First-principles data

Within r2SCAN+rVV10, the barium calcium bismuth sulfide Ba2Ca2Bi2S (space group No. 139) is found to have an ab-plane effective electron mass of 0.18 mₑ and an electron effective mass along c of 1.3 mₑ.

the niobium bromide NbBr3 (space group No. 2) was studied in r2SCAN+rVV10, where its effective electron mass at 13° to the [110] direction equals 2.5 mₑ, its effective electron mass at 19° to the [1−10] direction equals 7.7 mₑ and its me* (15° from c*) equals 17 mₑ.

the sodium bismuth magnesium chloride NaBiMgCl6 (space group No. 163) was studied in r2SCAN+rVV10, where its ab-plane effective electron mass equals 1.1 mₑ and its electron effective mass along c equals 7.6 mₑ.

Within DFT-r2SCAN, the barium yttrium indium oxide Ba2YInO5 (space group No. 36) is found to have a me* along b of 0.40 mₑ, an electron effective mass me* along the a direction of 0.42 mₑ and an electron effective mass along c of 0.47 mₑ.

Within r2SCAN+U, the yttrium manganese fluoride Y2MnF8 (space group No. 12) is found to have a me* along b of 1.1 mₑ, a me* (18° from c*) of 1.2 mₑ and an electron effective mass along a direction 18° from [100] of 1.4 mₑ.

Cs2GeH4 (space group No. 11) was studied in r2SCAN+rVV10, where its me* along b equals 0.77 mₑ, its electron effective mass me* along the a direction equals 0.85 mₑ and its electron effective mass perpendicular to the ab plane equals 1.2 mₑ.

Na2MnSe3 (space group C2/m) was studied in DFT-r2SCAN, where its effective electron mass at 2° to the [101] direction equals 1.2 mₑ, its me* along b equals 1.8 mₑ and its effective electron mass at 6° to the [10−1] direction equals 5.5 mₑ.

Within r2SCAN+rVV10, C22H34MnN6O12 (space group No. 2) is found to have an effective electron mass at 17° to the [110] direction of 3.9 mₑ and a me* (18° from c*) of 7.2 mₑ.

V4O5F7 (space group No. 1) was studied in r2SCAN+U, where its me* along b equals 0.76 mₑ and its electron effective mass me* along the a direction equals 3.8 mₑ.

Fe3OF5 (space group Pm) was studied in r2SCAN+U, where its me* along b equals 17 mₑ and its electron effective mass me* along the a direction equals 48 mₑ.

Within r2SCAN+U+rVV10, Tl2MnBr3Cl (space group Immm) is found to have an electron effective mass me* along the a direction of 0.33 mₑ and a me* along b of 0.40 mₑ.

the strontium manganese arsenide SrMn2As2 (space group No. 139) was studied in DFT-r2SCAN, where its ab-plane effective electron mass equals 1.0 mₑ and its electron effective mass along c equals 0.51 mₑ.

the zinc nickel tungsten oxide Zn2NiWO6 (space group No. 14) was studied in r2SCAN+U, where its electron effective mass along a direction 2° from [100] equals 1.5 mₑ, its me* along b equals 2.2 mₑ and its me* (2° from c*) equals 2.4 mₑ.

Within r2SCAN+U+rVV10, Tl2AgVBr6 (space group P-1) is found to have an effective electron mass at 19° to the a* axis of 9.1 mₑ and an effective electron mass at 5° to the [011] direction of 23 mₑ.

the zinc aluminum sulfide ZnAl2S4 (space group No. 121) was studied in DFT-r2SCAN, where its ab-plane effective electron mass equals 0.48 mₑ and its electron effective mass along c equals 0.46 mₑ.

Within DFT-r2SCAN, Y4CaSi3O13 (space group No. 173) is found to have an ab-plane effective electron mass of 5.2 mₑ and an electron effective mass along c of 1.3 mₑ.

Within DFT-r2SCAN, K2TlZn2F7 (space group I4/mmm) is found to have an ab-plane effective electron mass of 0.63 mₑ and an electron effective mass along c of 0.66 mₑ.

the potassium sodium plutonium fluoride K2NaPuF8 (space group No. 139) was studied in DFT-r2SCAN, where its ab-plane effective electron mass equals 14 mₑ.

C22H10Br2F4 (space group No. 2) was studied in r2SCAN+rVV10, where its me* (17° from c*) equals 4.9 mₑ, its me* at 19° from b equals 16 mₑ and its effective electron mass at 11° to the a* axis equals 26 mₑ.

Within r2SCAN+rVV10, the radium lead iodide RaPbI4 (space group No. 12) is found to have a me* along b of 0.23 mₑ, an electron effective mass along a direction 5° from [100] of 0.85 mₑ and a me* (5° from c*) of 3.0 mₑ.

Within r2SCAN+rVV10, the thallium lanthanum bismuth sulfide Tl3La2BiS6 (space group No. 12) is found to have a me* along [10−1] of 0.16 mₑ, an effective electron mass at 4° to the [101] direction of 0.46 mₑ and a me* along b of 0.62 mₑ.

the lithium chromium neptunium selenide Li3CrNp2Se6 (space group No. 12) was studied in DFT-r2SCAN, where its effective electron mass at 4° to the [101] direction equals 0.76 mₑ, its effective electron mass at 6° to the [10−1] direction equals 1.5 mₑ and its me* along b equals 1.6 mₑ.

Na3Cr2VO6 (space group C2/m) was studied in r2SCAN+U, where its me* along b equals 2.1 mₑ, its effective electron mass at 8° to the [101] direction equals 3.3 mₑ and its effective electron mass at 4° to the [10−1] direction equals 9.4 mₑ.

Within DFT-r2SCAN, the lithium rhodium plutonium sulfide Li3Rh2PuS6 (space group No. 12) is found to have an effective electron mass at 14° to the [101] direction of 0.92 mₑ, a me* along b of 2.1 mₑ and an effective electron mass at 17° to the [10−1] direction of 2.4 mₑ.